Calculated properties

[DFT (r2SCAN)] WRe2B in Cmcm: net moment = 0.00 μB per atom
[DFT (r2SCAN)] AcGaN in R-3m: net moment = 0.00 μB per atom
[DFT (r2SCAN)] Sc₃Ru₃BP₂ in P-62m: net moment = 0.00 μB per atom
[DFT (r2SCAN)] CuZnGa4 in Pmma: net moment = 0.00 μB per atom